Simulation summary

Calculations on the hafnium iridium aluminum silicide Hf3IrAl3Si2 (P-62m) with r2SCAN yield a shear modulus of 66.4 GPa, a Young's modulus of 173 GPa, a Poisson ratio of 0.31, a density of 9.69 g/cm³, a hydrostatic bulk modulus of 147 GPa and a universal anisotropy index of 0.69. Calculations on Ba2ScTaS6 (P21/c) with r2SCAN yield a shear modulus of 34.6 GPa, a Young's modulus of 90.1 GPa, a Poisson ratio of 0.30, a density of 4.80 g/cm³, a hydrostatic bulk modulus of 75.6 GPa and a universal anisotropy index of 0.17.